Within SevenNet-0 (machine-learned potential), As2 In3 P1 (Imm2, No. 44) is found to have an elastic Debye temperature of 213.4 K.
ordered CdS<sub>0.25</sub>Se<sub>0.25</sub>Te<sub>0.5</sub> (Pmm2, No. 25) was studied in GGA-PBE, where its elastic Debye temperature equals 173.4 K.
ZrGeSi4N8 (Pm) was studied in GFN1-xTB (tight binding), where its elastic Debye temperature equals 519.7 K.
Within r²SCAN, Ca4Se3S (Pm-3m) is found to have an elastic Debye temperature of 353.0 K.
Within SevenNet-0 (machine-learned potential), ScTaO<sub>4</sub> (scandium tantalate) (C2/m, No. 12) is found to have an elastic Debye temperature of 408.6 K.
Co1 F4 Na1 (Cmmm, No. 65) was studied in PBEsol+U, where its elastic Debye temperature equals 305.2 K.
Within PET-MAD-S 1.6 (machine-learned potential), NaLiGa2Te4 (I-4) is found to have an elastic Debye temperature of 160.9 K.
In experiments on SiC (F-43m), the Debye temperature is 1200 K (3C, 300 K). β-silicon carbide was studied in AM05, where its elastic Debye temperature equals 1146 K.